DFT results

When SnSe2 (P-3m1) is measured, the band gap is 1.03 eV (n-type). When a sheet of 1T-SnSe2 [P-3m1] (2 layers) is calculated with DFT-PBE, the theoretical Eg is 0.7 eV. We ran PW91 on orthorhombic ZrWGe2Si2 [Amm2, No. 38] and found that its electronic density of states near the Fermi level (within about 0.2 eV) is 0.366 states/eV per atom. When monoclinic Ti6CN5 [P2/m, No. 10] is calculated with DFT-PBE, the lattice parameter a is 4.259 angstrom, the unit-cell edge length b is 4.259 angstrom and the c lattice constant is 6.737 angstrom. When orthorhombic ZrTiSi2 [Pmn21, No. 31] is calculated with DFT-PBE, the lattice parameter a is 3.728 angstrom, the unit-cell edge length b is 6.771 angstrom, the c lattice constant is 5.183 angstrom, the crystallographic density Dx is 4.957 g/cm³, the nearest-neighbor distance averaged over all atoms is 2.545 angstrom and the closest atom–atom distance is 2.443 angstrom. We ran DFT-r2SCAN on Na4MgTe2BrCl [I4mm] and found that its hole eff. mass (directional harmonic avg.) is 0.551 m_e. When BaAg2Ga [R-3m] is calculated with MACE-MPA-0 (machine-learned potential), the bulk modulus B0 is 33 GPa. We ran PET-OMAD-S (machine-learned potential) on trigonal InGa4AlN6 [P3, No. 143] and found that its atomic volume is 12 Å³/atom. We ran DFT-PBEsol on a (311) surface slab of AuGe2 (thickness ≈ 8 Å, In substituted for the outermost Ge) (remark: doubtful) and found that its electronic density of states near the Fermi level (within about 0.2 eV) is 0.363 states/eV per atom. We ran DFT-PBEsol on orthorhombic NaLi3Cu4O4 [Imm2, No. 44] and found that its polycrystalline transverse sound velocity is 2.683 km/s and its Debye temperature from elastic constants is 386.4 K. We ran DFT (LDA) on the B2 cobalt aluminide (110) surface [Pm-3m, No. 221] (10.1 Å thick film) (remark: doubtful: it includes the strain energy of another functional's geometry) and found that its surface energy γ is 2.5 J/m2. When Cl on the S site (ClS) (site 5 of 5) in trigonal Sn3S5Se [P3m1, No. 156] (site fraction 1/20) is calculated with PBE+D3(BJ), the ΔE_sub is -0.3 eV. We ran DFT (LDA) on a neutral vacant La site (VLa) (site 2 of 2) in rhombohedral La2TiBiO6 [R3, No. 146] (30-site supercell, all Δμ = 0 relative to the elemental phases) (remark: doubtful: it includes the strain energy of another functional's geometry) and found that its ΔEf is 5.2 eV.